DFT results

Formula; Case; Method; Remark; D_0 [eV]
reaction SnFCl3(g) → SnFCl2(g) + Cl(g); -; CCSD(T)//ωB97X-D3(BJ); not checked against measurements; 3.61
reaction MoF5(g) → MoF4(g) + F(g); -; PBE0-D3(BJ)//ωB97X-D3(BJ); not checked against measurements; 3.92
reaction WF4Cl2(g) → WF3Cl2(g) + F(g); -; B2GP-PLYP-D3(BJ)//ωB97X-D3(BJ); not checked against measurements; 4.42
gas-phase dissociation SeEtCl → SeEt + Cl; -; PBE0-D3(BJ)//ωB97X-D3(BJ); not checked against measurements; 2.72
gas-phase dissociation Zr(NH2)2(NMe2) → Zr(NH2)2 + NMe2; -; r2SCAN-D4//ωB97X-D3(BJ); "not checked against measurements; a ground state's spin is unsure"; 3.89
cleavage of the W(CO)3(PF3)–CO bond in gas-phase W(CO)4(PF3); -; B2GP-PLYP-D3(BJ)//ωB97X-D3(BJ); not checked against measurements; 2.04
cleavage of the GeH2(OH)–OH bond in gas-phase GeH2(OH)2; -; CCSD(T)//ωB97X-D3(BJ); not checked against measurements; 4.53
reaction NbF5(NH3)(g) → NbF4(NH3)(g) + F(g); -; r2SCAN-D4//ωB97X-D3(BJ); not checked against measurements; 5.71
gas-phase dissociation SnH2(PMe3) → SnH(PMe3) + H; -; B2GP-PLYP-D3(BJ)//ωB97X-D3(BJ); not checked against measurements; 2.60
bond scission in a free Cu(NH3) molecule yielding Cu and NH3; -; r2SCAN-D4//ωB97X-D3(BJ); not checked against measurements; 0.72
reaction ReOF(g) → ReF(g) + O(g); -; CCSD(T)//ωB97X-D3(BJ); "not checked against measurements; some of this molecule's thresholds have a large triples correction; a ground state's spin is unsure"; 6.63
gas-phase dissociation MoO2Cl(OEt) → MoO2(OEt) + Cl; -; PBE0-D3(BJ)//ωB97X-D3(BJ); not checked against measurements; 4.28
gas-phase dissociation AlMe2(CH2tBu) → AlMe2 + CH2tBu; -; ωB97M-V//ωB97X-D3(BJ); not checked against measurements; 3.49
the gas-phase dissociation SnHEt → SnH + C2H5; -; PBE0-D3(BJ)//ωB97X-D3(BJ); not checked against measurements; 2.04
gas-phase dissociation SiH2MeCl → SiH2Cl + CH3; -; B2GP-PLYP-D3(BJ)//ωB97X-D3(BJ); not checked against measurements; 3.80
the gas-phase dissociation AlH2I → AlHI + H; -; PBE0-D3(BJ)//ωB97X-D3(BJ); not checked against measurements; 3.27
bond scission in a free Ru(OH) molecule yielding Ru and OH; -; PBE0-D3(BJ)//ωB97X-D3(BJ); "not checked against measurements; an atom's spin-orbit lowering may be too small"; 3.19
cleavage of the V(OH)2–OH bond in gas-phase V(OH)3; -; r2SCAN-D4//ωB97X-D3(BJ); not checked against measurements; 4.05
reaction GeH2I2(g) → GeHI2(g) + H(g); -; PBE0-D3(BJ)//ωB97X-D3(BJ); not checked against measurements; 3.07
bond scission in a free Ga(CF3) molecule yielding Ga and CF3; -; PBE0-D3(BJ)//ωB97X-D3(BJ); not checked against measurements; 2.63
gas-phase dissociation ZrCl2(NMe2)2 → ZrCl(NMe2)2 + Cl; -; PBE0-D3(BJ)//ωB97X-D3(BJ); not checked against measurements; 5.15
gas-phase dissociation Al(C5Me5)Me → Al(C5Me5) + CH3; -; PBE0-D3(BJ)//ωB97X-D3(BJ); not checked against measurements; 1.18
reaction CFClBr(g) → CFBr(g) + Cl(g); -; B2GP-PLYP-D3(BJ)//ωB97X-D3(BJ); not checked against measurements; 2.61
gas-phase dissociation TiF4(NMe3) → TiF3(NMe3) + F; -; ωB97M-V//ωB97X-D3(BJ); not checked against measurements; 5.25
the gas-phase dissociation Al(PH3) → Al + PH3; -; ωB97M-V//ωB97X-D3(BJ); not checked against measurements; 0.24
gas-phase dissociation Al(tBu)2 → Al(tBu) + tBu; -; CCSD(T)//ωB97X-D3(BJ); not checked against measurements; 1.37
the gas-phase dissociation GaHFCl → GaFCl + H; -; CCSD(T)//ωB97X-D3(BJ); not checked against measurements; 3.39
gas-phase dissociation MoO2Cl(OEt) → MoO2Cl + OEt; -; B2GP-PLYP-D3(BJ)//ωB97X-D3(BJ); "not checked against measurements; a structure keeps a stray imaginary mode"; 4.39
the gas-phase dissociation Ir(MeCp)(chd) → Ir(chd) + MeCp; chd: 1,3-cyclohexadiene; B2GP-PLYP-D3(BJ)//ωB97X-D3(BJ); not checked against measurements; 5.72
reaction SeO2(g) → SeO(g) + O(g); -; B2GP-PLYP-D3(BJ)//ωB97X-D3(BJ); not checked against measurements; 4.08
the gas-phase dissociation V(vinyl)Cl3 → VCl3 + C2H3; -; ωB97M-V//ωB97X-D3(BJ); "not checked against measurements; unsure, as CCSD(T) disagrees"; 1.97
the gas-phase dissociation Co(NH2)(chd) → Co(chd) + NH2; chd: 1,3-cyclohexadiene; r2SCAN-D4//ωB97X-D3(BJ); "not checked against measurements; a ground state's spin is unsure"; 3.48